Calculations on a surface O atom (bonded to 3 Hf; 2.0 Å below the surface's top heavy atom; one of 3 alike) of (-111)-oriented monoclinic HfO2 after surface hydroxylation (2.3 × 10¹⁴ terminal and 2.3 × 10¹⁴ bridging OH groups/cm²) with r²SCAN ΔSCF on r²SCAN+rVV10 geometries (remark: its lab check passed, but had no case like this) yield a binding energy E_b of the oxygen 1s level with respect to the vacuum level on a scale anchored to one measured peak of 534.75 eV, a ΔBE(O 1s) vs. the substrate peak of -0.45 eV, an initial-state term of ΔE_B(O 1s) relative to the substrate line of -0.62 eV and an O 1s final-state shift vs. the substrate line of 0.17 eV.
With DLPNO-CCSD(T)/CBS//B3LYP-D4 plus ωB97M-V/SMD solvation, we obtain for the aqueous exchange reaction with reactants H3PO4 + Ti(OH)3(NHTi(OH)3) and products Ti(OH)3(OP(O)(OH)2) + Ti(OH)3(NH2) (undissociated molecules at 1 mol/L in pure water, no explicit solvent) (remark: checked against only a few measurements) a ΔG_rxn at 25 °C of -84.5 kJ mol⁻¹.
Calculations on the gas-phase dissociative electron attachment e⁻ + Y(vinyl)Cl2 → YCl2⁻ + C2H3 with r²SCAN-D4//ωB97X-D3(BJ) (remark: not checked against measurements) yield a thermochemical threshold at 0 K of 2.15 eV.
With PBEsol on r²SCAN geometries, we obtain for interstitial Mg in a-SiCN:H with 39 at.% H (charge +1, Fermi level at mid-gap, mean over cells' lowest sites) (remark: not checked against measurements; the glass is a bond-switching model; charge or spin leaves the guest in some cells; the glass settled further in some cells) an E_sol (ref. bulk Mg) of 1.27 eV and a solution energy with a gas-phase Mg atom as reference of -0.45 eV.
With rev-vdW-DF2//r²SCAN+rVV10, we obtain for tetrakis(dimethylamido)hafnium adsorbed on a full inhibitor layer of butanal (bound by butanal → C4H7O* + ½ H2; 5.9 per nm²) on bare Mo(110) (1.54 nm² cell) (remark: not checked against measurements) a molecular adsorption energy (negative if bound) of -0.52 eV.
Calculations on the gas-phase dissociation SnH2Me2⁺ → SnHMe2 + H⁺ with ωB97M-V//ωB97X-D3(BJ) (remark: not checked against measurements) yield a 0 K dissociation energy of 7.54 eV.
With r²SCAN+rVV10, we obtain for wurtzite AlN doped with 25% In on the cation sites, with the dopants aligned in continuous columns along the c axis (stress-free, Al36In12N48 cell, single domain) (remark: not checked against measurements) a stress-form piezoelectric constant (e33) of 1.39 C m⁻², a stress-form piezoelectric constant (e31) of -0.60 C m⁻², a stress-form piezoelectric constant (e15) of -0.36 C m⁻² and an effective piezoelectric stress coefficient e31,f of a clamped film of -1.02 C m⁻².
Calculations on the reaction Zn* + 2 Cl* + N2H4(g) → Zn vacancy + ZnCl2(N2H4)(g) at a top Zn atom (originally bonded to 4 Cl) on delta-ZnCl2 (100) (1.82 nm² cell) with RPBE//r²SCAN+rVV10 (remark: not checked against measurements) yield an overall reaction energy per atom removed of 0.51 eV.